Simulation summary

## B6Si (space group R-3m)
HISS results
remark: doubtful
theoretical band gap: 0.42 eV
experiment: B6Si (Pnnm): band gap 0.5 eV (approximate)

## Rb2PbCd2Se4 (space group C2/m), uniaxial [010] strain of +3%
HSE06 hybrid DFT results
theoretical band gap: 2.03 eV

## FrKI2 (space group R-3m), -1.5% biaxial strain in the (0001) plane
HSE06 hybrid DFT results
theoretical band gap: 4.59 eV

## GaB2P3 (space group Imm2)
r2SCAN meta-GGA results
theoretical band gap: 0.74 eV

## CrB-type tantalum monoboride, uniaxial [001] strain of +0.75%
HSE06 hybrid DFT results
theoretical band gap: 0.00 eV
experiment: unstrained TaB (Cmcm): band gap 0 eV (a metal, no gap)

## GaAlN2 (space group P4/mmm), +3% uniaxial strain along [100], other dimensions held
HSE06 hybrid DFT results
theoretical band gap: 2.31 eV

## molybdenum dinitride (space group P63/mmc), pressure: 2.5 GPa
DD-RSH-CAM results
theoretical band gap: 1.44 eV

## In2GaAlAs4 (space group Cm)
HSE06 hybrid DFT results
theoretical band gap: 0.92 eV

## Ti2CuAg3 (space group P-6m2), (11-20) biaxial strain, ε = +0.75%
DFT (PBEsol) results
theoretical band gap: 0.00 eV

## BaAuSi2P3 (space group P21/m)
MS0 results
theoretical band gap: 1.28 eV

## Pb4SSe3 (space group R3m)
r2SCAN meta-GGA results
theoretical band gap: 1.09 eV

## BaZn2Sb (space group P4mm)
r²SCAN+D3(BJ) results
theoretical band gap: 0.00 eV

## ScSb3Se2Te4 (space group Pm)
HSE06+D3(BJ) results
theoretical band gap: 0.82 eV

## MgAu2AgAl2 (space group P-3m1)
r2SCAN meta-GGA results
theoretical band gap: 0.00 eV

## ScAl2N3 (space group P-6m2), uniaxial [1-100] strain of -1.5%
rSCAN results
theoretical band gap: 2.82 eV

## MgYCu2 (space group Fm-3m), fixed MgScCu2 cell
TM results
theoretical band gap: 0.00 eV